Simulation summary

tetragonal TiH2
functional: PET-OMAD-S (machine-learned potential)
energy relative to the fluorite phase: 0.30 meV per atom